linear response in PBEsol gives LaScS2 in R-3m a λ_e-ph of 0.35.